## Cl-terminated Si(100)-(2×1), one Cl per dimer atom, etch step Cl2(g) → Cl (near the surface, with no covalent bond to it) + Cl (on a further Si), with none of the surface's bonds parted (the first reaction of Cl2 near the Si-Ge back bond of (*Ge)SiCl3; once the site has reacted with 2 Cl2; Ge in place of two of the site's Si neighbours), 1.18 nm² surface cell
transition-state theory on HSE06-D3(BJ)//r2SCAN+rVV10 results
remark: r2SCAN+rVV10 missed its lab check on barriers; a higher saddle may lie on the way; another bond may react more easily; includes the strain of a crowded layer
log10 r (r in s⁻¹ per free site) from the gas phase at 1 Torr, 25 °C: -20.7
log10 r (r in s⁻¹ per free site) from the gas phase at 1 Torr, 250 °C: -10.8
log10 r (r in s⁻¹ per free site) from the gas phase at 1 Torr, 600 °C: -5.3
log10 of the rate constant (s⁻¹) from the adsorbed state at 25 °C: -14.5
log10 of the rate constant (s⁻¹) from the adsorbed state at 250 °C: -3.4

## OH-terminated amorphous SiO2 (4.1 OH nm⁻²), etch step (*O)SiF3 + H2(g) → *OH + SiHF3(g) (H2 breaking the last Si-O back bond; once the site has reacted with 2 HF), reacting Si initially has nearest neighbors F at 1.56, 1.57 and 1.57 Å and O at 1.60 Å and loses its bond to the one at 1.60 Å, 1.45 nm² cell
transition-state theory on HSE06-D3(BJ)//r2SCAN+rVV10 with a CCSD(T) cluster correction results
remark: r2SCAN+rVV10 missed its lab check on barriers; one patch of a glass that a learned potential made; one site of one small amorphous model; the surface is metastable, as it has a lower form
log₁₀ of the barrier-crossing rate (s⁻¹ per free site) from the gas phase at 25 °C and 1 Torr: -41.0
log₁₀ of the barrier-crossing rate (s⁻¹ per free site) from the gas phase at 250 °C and 1 Torr: -21.8
log₁₀ of the barrier-crossing rate (s⁻¹ per free site) from the gas phase at 600 °C and 1 Torr: -11.6